compound & symmetry & system & functional & result \\
\hline
K2Li2SrNiAs2S2 & Pmma & - & r²SCAN & volume 22.3 Å³ per atom \\
Sr4PtBO3N & Imm2 & (210) surface & r²SCAN+rVV10 & surface energy σ 0.85 J m-2 \\